Calculated properties

We ran r2SCAN+SOC on AlLaSn [P6₃/mmc, hexagonal] and found that its formation energy is -0.7 eV/atom.